DFT results

r²SCAN+rVV10 shifted to the HSE06 gap gives Ga5AgTe8 [No. 5] a refractive index at 589 nm nearly normal to the bc plane of 3.80, a principal refractive index at 589 nm (axis inclined 8° to c) of 3.82 and a nb(589 nm) of 3.85.

r2SCAN predicts that Ni4RhPt4 [I4/mmm] has a total DOS at the Fermi energy calculated with SOC of 1.00 per eV per atom and a cohesive energy with SOC of 4.97 eV/atom.